Computed values

| Formula | Symmetry | System | Theory | Remark | Result |
|---|---|---|---|---|---|
| amorphous indium-gallium oxide (1:1 In:Ga) | - | In atom (bonded to 5 O at 2.07 to 2.22 Å), pristine, quenched model 5 | r2SCAN with semicore states | such values missed their lab check, which had only other elements; a learned potential made the glass | ¹¹⁵In C_Q 207 MHz |
| Ca/Ta co-doped tetragonal Hf0.5Zr0.5O2 (P42/nmc) with 3.12% Ca and 6.25% Ta on the cation sites | - | fully relaxed, single Zr15Hf14Ta2CaO64 SQS | LDA | not checked against measurements; the tetragonal cell is distorted, and is tetragonal only on average | ⟨ε_∞⟩ 5.41 |
| monoclinic HfO2 | P21/c | Ta on Hf's site next to Zr on Hf's site, charge -1, spin 1, about C1 symmetry, nucleus: Hf with 7 O at 2.06 to 2.25 Å, 3.39 Å from the atom with the most spin | r2SCAN on HSE06 geometries | - | Voronoi atomic spin population ρ 0.016 electrons |
| C2H2(ads) on Ir(100) | - | - | RPBE//rev-vdW-DF2 | the same calculation in rev-vdW-DF2 missed its lab check on binding energies | harmonic-oscillator adsorption free energy at 10 Pa, 200 °C -1.69 eV; harmonic-oscillator adsorption free energy at 10 Pa, 300 °C -1.43 eV; harmonic-oscillator adsorption free energy at 10 Pa, 400 °C -1.17 eV |
| near-interface C_O plus H in an a-HfO2/a-In2O3 stack | - | 6.4 Å into the a-In2O3 from interface 1 | r²SCAN | one site in one model; this method missed its lab check | O–H separation at charge state +7 0.982 angstrom; harmonic ν(O-H) at charge state +7 3374 1/cm; anharmonic O-H stretch wavenumber, charge state +7 3072 1/cm; harmonic O-D stretch wavenumber at charge state +7 2456 1/cm; anharmonic ν(O-D), q = +7 2298 1/cm |
| O vacancy near the SiO2 interface on the polar faces of 4H-SiC (model 3) | - | 3.2 Å inside the amorphous SiO2 layer from interface 1, which it forms with the Si face ((0001)) of 4H-SiC, at a site with 2 bonds to Si | TASK | one site in one model; the same calculation in HSE06 missed its lab check | effective correlation energy U_eff at charge state +1 -1.66 eV; effective correlation energy U_eff at charge state 0 7.11 eV; effective correlation energy U_eff at charge state -1 -2.28 eV |
| GaN | - | manganese–boron defect pair (Mn_{Ga}–B_{Ga}), most stable geometry for each charge state | HSE06 | not checked against measurements | change in defect formation energy at -1.5% volumetric strain under hydrostatic deformation, charge state 0 -236 meV; change in defect formation energy at +1.5% volumetric strain under hydrostatic deformation, charge state 0 225 meV; change in defect formation energy at -2% biaxial strain in the (001) plane for charge state 0 -499 meV; change in defect formation energy at +2% biaxial strain in the (001) plane for charge state 0 356 meV; formation energy at -1% strain under [100] uniaxial stress relative to the unstrained crystal, charge state 0, energetically most favourable orientation -106 meV; formation energy at +1% strain under [100] uniaxial stress relative to the unstrained crystal, charge state 0, energetically most favourable orientation 29 meV |
| the reaction HfCp(NH)* + H* → Hf(NH)* + CpH* on Hf/N-terminated HfN(100) | - | - | RPBE//rev-vdW-DF2 | this method puts whole depositions too far uphill | energy of reaction with all species adsorbed separately 1.95 eV |
| rock salt ZnO with S on 2.08% of the anion sites | - | supercell of Zn48O47S, σ_ij = 0 for all components | r2SCAN+rVV10 | not checked against measurements | a-axis lattice constant 4.273 angstrom |
| α-cristobalite SiO2(101) surface with 4.9 single silanol groups per nm² | - | Cl atom (in Cl2H2O2W; bonded to W; accepting an H bond from O) of the adsorbed product of the step O-WCl3(OH)* + H2O → O-WCl2(OH)2* + HCl (earlier: WCl5 binds at O-H and loses Cl as HCl, then H2O replaces the grafted group's Cl with OH, releasing HCl), adsorbed at an areal density of 0.61/nm² | PBEsol ΔSCF on r2SCAN+rVV10 geometries | not checked against measurements; the product may have lower forms | Cl 2p3/2 XPS chemical shift referenced to the Cl atom bonded to H in the free HCl molecule -3.14 eV |
| unsaturated bond on a Si atom bonded to three O atoms, close to the interface of SiO2 on Si(001) | - | 3.1 Å into the amorphous SiO2 from interface 1, total charge 0, reaction: Si• + H2O → Si-OH + H | r²SCAN | one path at one site in one model; the bonds that change differ from those named; the released atom ends up bonded, not free; not checked against measurements | activation energy of the reverse reaction 1.57 eV |
| bare AlN(10-10) | - | reacted XeF2 (split into Xe (on Al) and 2 × F (on Al)), coverage 1.08 per nm² | r2SCAN on r2SCAN+rVV10 geometries | other products may be lower | adsorbate-induced vacuum level shift relative to the adsorbate-free surface 0.53 eV |
| bare bixbyite In2O3(111) | - | C atom (bonded to 3 H and N; one of 4 alike) of intact adsorbed SiMe2(NMe2)2, coverage 0.56 per nm² | r2SCAN on r2SCAN+rVV10 geometries | - | ground-state Bader charge of C 0.23 e; Bader atomic charge q(C) in the core-hole final state, hole charge counted -0.81 e; core-hole-induced increase in the adsorbate's Bader electron count (overestimates CT) 0.14; max–min spread in initial-state C 1s chemical shifts among like atoms 0.39 eV |
| reaction of Sn(CH3)(OH)3 with H2O to form Sn(OH)4 and CH4 in the gas phase | - | - | transition-state theory with Eckart tunneling on r2SCAN-D4//ωB97X-D3(BJ) | the same calculation in ωB97M-V missed its lab check on rates | log₁₀ of the second-order rate constant (cm³ molecule⁻¹ s⁻¹) in the infinite-pressure limit at 100 °C -28.6; log₁₀ of the second-order rate constant (cm³ molecule⁻¹ s⁻¹) in the infinite-pressure limit at 200 °C -25.7; log₁₀ of the second-order rate constant (cm³ molecule⁻¹ s⁻¹) in the infinite-pressure limit at 300 °C -23.7; log₁₀ of the second-order rate constant (cm³ molecule⁻¹ s⁻¹) in the infinite-pressure limit at 400 °C -22.2 |
| H interstitial near the interface between h-BN and monolayer WSe2 | - | 3.3 Å into the h-BN from interface 2, bonded to 1 N at charge +1, bonded to 2 B at charge -1 | HSE06+D3(BJ) | one site in one model; a metastable level; includes a wider rearrangement of the stack; not converged with the cell's size; this method missed its lab check; includes rebonding | vertical charge transition level (0 → -1, at the charge-0 geometry) above the valence band edge of monolayer WSe2 1.81 eV; Franck-Condon relaxation energy in charge state -1 after the vertical transition from 0 1.17 eV; vertical charge transition level (-1 → 0, at the charge--1 geometry) above the valence band edge of monolayer WSe2 -0.17 eV; Franck-Condon relaxation energy in charge state 0 after the vertical transition from -1 0.81 eV; configuration coordinate displacement ΔQ for the 0/-1 transition 31.3 amu^½ Å |
| conversion of Ta(CH3)2(NH2)Cl2* + H* to Ta(CH3)(NH2)Cl2* + CH4* on the N termination of ε-TaN(10-11) | - | - | optB88-vdW//rev-vdW-DF2 | this method puts whole depositions too far uphill; a bond is so stretched that an adsorbate may be little more than its pieces | energy of reaction with all species adsorbed separately 0.02 eV |
| diamond-cubic Ge | Fd-3m | Bi on Ge's site next to N on Ge's site, at the measured lattice, charge 0, atom: Bi with 3 Ge at 2.69 to 2.70 Å and 1 N at 3.00 Å, part of the defect | HSE06 ΔSCF on r2SCAN geometries | such values missed their lab check, which had only other elements; one k-point can split like atoms by about 0.3 eV; the frozen core may make Bi's shifts too large | Bi 4f BE shift referenced to the bismuth-on-germanium defect with charge +1 -0.81 eV |
| amorphous indium-zinc oxide (5:1 In:Zn) | - | In atom (bonded to 5 O; to 6 O without the defect; 2.52 Å from the defect) at an O vacancy (charge +2; the missing O was bonded to 4 In; nearest metals In at 2.4 Å, In at 2.4 Å, In at 2.5 Å, In at 2.6 Å and Zn at 3.7 Å) | r²SCAN | such values missed their lab check, which had only other elements; a learned potential made the glass | ¹¹⁵In C_Q 296 MHz; EFG tensor asymmetry 0.87 |
| alpha-Al2O3 | - | vacancy–calcium defect pair (Vac_{Al}–Ca_{Al}), most stable geometry for each charge state | HSE06 | not checked against measurements | trap level E_t − E_v (3−/2−) 2.42 eV; d(E_T − E_V)/dp, -2/-3 level 11 meV/GPa; pressure coefficient of E_C − ε(-2/-3) 40 meV/GPa |
| adsorbate-free Ge(001)-(2×1) | - | reaction AsH3(g) → AsH2* + H* (dissociative adsorption; AsH2 goes to the Ge atom and H to the P atom) at the two atoms of one dimer (bare Ge and bare P), in-plane supercell area 2.56 nm² | r2SCAN+rVV10 | this method missed its lab check on barriers | transition-state energy relative to the separated reactants 0.01 eV; reverse reaction barrier 1.50 eV |
| interstitial O near the interface of amorphous SiO2 on amorphous InGaZnO4 | - | 5.7 Å into the amorphous InGaZnO4 from interface 1, bonded to 1 In + 1 O + 1 Zn at charge +2, bonded to 2 Ga + 1 In + 1 Zn at charge -2 | TASK | one site in one model; includes a wider rearrangement of the stack; the defect moves or rebonds away from this site; not converged with the cell's size; its depth differs with its charge; the same calculation in HSE06 missed its lab check | effective correlation energy U_eff at charge state -1 -0.36 eV |
| clean diamond C(100)(2×1), symmetric-dimer reconstruction | - | C atom (in C4H12NSi; bonded to 3 H and Si; one of 2 alike) of reacted SiMe3(NMe2) (split into C4H12NSi (on C) and CH3 (on C)), adsorbed at an areal density of 0.99/nm² | r2SCAN on r2SCAN+rVV10 geometries | other products may be lower | ground-state Bader charge of C -0.72 e; Bader atomic charge q(C) in the core-hole final state, hole charge counted -1.41 e; core-hole-induced increase in the adsorbate's Bader electron count (overestimates CT) 0.25; max–min spread in initial-state C 1s chemical shifts among like atoms 0.06 eV |
| A-type La2O3 | - | vanadium-for-lanthanum substitution, charge 0, spin 1, about C3v symmetry, nucleus: O with 1 V at 1.91 Å and 3 La at 2.51 to 2.57 Å, 1.91 Å from the atom with the most spin, mean of 3 alike | HSE06 | - | Fermi contact hyperfine coupling a_iso of ¹⁷O 2.82 MHz; axial component of the ¹⁷O hyperfine tensor, (A∥ − A_iso)/2 -3.52 MHz; ¹⁷O C_Q 1.23 MHz; asymmetry parameter of the electric-field-gradient (EFG) tensor 0.73; Voronoi atomic spin population ρ 0.019 electrons; s-orbital spin population in the atom's PAW sphere -0.001 electrons |
| TiF* + H* → Ti* + HF* on Ti5Si3(0001) (mixed Si/Ti termination) | - | - | r2SCAN+rVV10//rev-vdW-DF2 | this method puts whole depositions too far uphill; run without spin, with rev-vdW-DF2's change with spin added; the program warned about an electronic state | energy of reaction with all species adsorbed separately 3.30 eV |
| O diffusion along the Σ19 (116)[1-10] symmetric tilt grain boundary in bcc Mo | - | - | RPBE | the same calculation in r2SCAN missed its lab check | Arrhenius activation energy for diffusion along [1-10], including any point-defect formation term 0.69 eV; Arrhenius activation energy for diffusion along [33-1], including any point-defect formation term 2.47 eV |
| gaseous MoOCl(NEt2) | - | name: chloro(diethylamido)oxomolybdenum | G0W0@ωB97X-D3(BJ)//ωB97X-D3(BJ) | not checked against measurements; a ground state's spin is unsure | binding energy of occupied level 19 counted down from the HOMO, degenerate levels counted once 13.7 eV; binding energy of occupied level 20 counted down from the HOMO, degenerate levels counted once 14.7 eV; binding energy of occupied level 21 counted down from the HOMO, degenerate levels counted once 15.2 eV; binding energy of occupied level 22 counted down from the HOMO, degenerate levels counted once 15.8 eV; binding energy of occupied level 23 counted down from the HOMO, degenerate levels counted once 16.6 eV; binding energy of occupied level 24 counted down from the HOMO, degenerate levels counted once 16.7 eV |
| ordered Mg0.25Zn0.75Se | P-43m, No. 215 | bismuth-for-zinc substitution, ordered phase of the alloy | HSE06 | spin-orbit coupling matters here, and is left out; a lower state may be missing; the host's gap may be too narrow | trap level E_t − E_v (0/+) 2.17 eV; trap depth E_c − E_t (0/+) 0.47 eV |
| TiB2 | P6/mmm, No. 191 | osmium-for-titanium substitution | PBEsol on r2SCAN geometries | not checked against measurements; may not be converged with the cell's size | solution energy of Os relative to bulk Os and bulk Ti 4.44 eV |
| H-covered Si(110) (one H on each first-layer Si) after incorporating 2.4 HCl units per nm² of surface | - | recoil ejection of SiHCl2 from the surface, single trajectory, recoil energy 6.352 eV, whole SiHCl2 group kicked along the outward surface normal, 1 Si–Si bond to the surface, group's Si atom 1.19 Å below the topmost atom, 1.25 nm² cell, 0 K | r2SCAN molecular dynamics | - | θ of ejected SiHCl2(SiH2) (from the normal, on clearing the surface) 33 °; E_∥ of SiHCl2(SiH2) as it clears the surface 0.05 eV; internal kinetic energy E_kin,int of SiHCl2(SiH2) on clearing the surface 0.41 eV; slab kinetic energy as SiHCl2(SiH2) clears the surface 0.62 eV; largest substrate-atom displacement u_max at the instant the emitted SiHCl2(SiH2) gets clear 0.95 angstrom |
| Ga2O3 (amorphous) | - | O atom (bonded to 3 Ga; 3.06 Å from the defect) at an O vacancy (charge 0; the missing O was bonded to 3 Ga; nearest metals Ga at 1.7 Å, Ga at 1.7 Å, Ga at 2.1 Å, Ga at 3.1 Å and Ga at 3.2 Å) | r²SCAN | not checked against measurements; a learned potential made the glass; with the core hole its sign may differ | initial-state O 1s binding energy relative to the average for oxygen in the defect-free film -0.27 eV; initial-state O 1s core-level shift (CLS) from the same atom's binding energy in the pristine structure 0.03 eV |
| hydroxylated MgO(111), with 13.1 bridging OH per nm², after replacing 6.6 OH per nm² by F | - | reaction OH(surface) + HF(g) → F(surface) + H2O(g), 0.92 nm² cell | RPA@PBEsol//r2SCAN+rVV10 | not checked against measurements | coverage-averaged reaction energy, 0 → this coverage -0.84 eV |
| interstitial H in amorphous In-Sb oxide (In:Sb = 5:1) | - | mean over sites, Fermi level at the conduction band minimum, against ½H2 | HISS | a learned potential made the glass; not checked against measurements; some of its traps are shallow in r2SCAN, and may ionise in a larger cell | E_form, charge state -1 0.27 eV |